Calculated properties

| Formula | System | Functional | Remark | Result |
|---|---|---|---|---|
| gas-phase dissociative ionization e⁻ + CoCp(CO)(N2) → CoCp(N2)⁺ + CO + 2 e⁻ | - | B2GP-PLYP-D3(BJ)//ωB97X-D3(BJ) | not checked against measurements; a ground state's spin is unsure | thermochemical threshold at 0 K 9.34 eV |
| a-In–Ga–Zn–O with cation ratio In:Ga:Zn = 2:1:2 | O atom (neighbours Zn at 1.96 Å (which has 4 O), In at 2.15 Å (5 O), In at 2.16 Å (6 O), In at 2.25 Å (6 O)), undefected host, quenched structure no. 4, broadening width 1 eV, energies corrected to reproduce the experimental peak in ZnO | r²SCAN with a full core hole | not checked against measurements; a learned potential made the glass | O K-edge absorption cross section at the 1st of 2 peaks 0.87 Mb; O K-edge XAS intensity at the top of peak 2 of 2 (as a cross section) 0.86 Mb |
| AlN(0001), with three F for every four top Al atoms | reaction AlCl* + F* + HCl(g) → AlCl2* + HF(g) at a top Al atom (originally bonded to 3 N and 3 F), lateral cell area of 1.33 nm² | r²SCAN+rVV10 | not checked against measurements; the polar slab has an unscreened field | reaction energy for uptake of the ligand -0.06 eV |
| cyclo[CCHCH2CHCHCHCHCH] adsorbed on Al-terminated θ-CuAl2(001) | - | optB88-vdW//rev-vdW-DF2 | the same calculation in rev-vdW-DF2 missed its lab check | formation energy (reference species: CH4(g), H2(g)) 8.34 eV |
| CO2 adsorbed on Rh(111) precovered with 6.0 CO per nm² | 1.01 nm² cell | RPBE//rev-vdW-DF2 | the same calculation in rev-vdW-DF2 missed its lab check on clean surfaces | adsorption energy (negative values indicate binding) 0.13 eV; weakening of adsorption relative to the clean surface (positive if weaker) 0.03 eV |
| formation of MoCl2* and NH* from Mo(NH)Cl2* on the Mo/N-terminated (001) facet of β-phase Mo2N | - | optB88-vdW//rev-vdW-DF2 | this method puts whole depositions too far uphill | ΔE_rxn (species adsorbed separately) -0.19 eV |
| the gas-phase reaction WO(OMe)4 → WO(OMe)3 + OMe | - | CCSD(T)//PBE0-D3(BJ) | not checked against measurements | bond-breaking enthalpy at 298 K 375.8 kJ/mol |
| a-SiO2 (4.1 OH/nm²) | O atom (bonded to O and Si of the surface) of adsorbed atomic O, surface coverage 0.69 nm⁻² | r²SCAN ΔSCF on r²SCAN+rVV10 geometries | its lab check passed, but had no case like this; one small patch, and a learned potential made the glass; the surface is metastable, as it has a lower form; a bond of the surface opens | initial-state contribution to the O 1s core-level shift relative to the substrate peak 1.64 eV |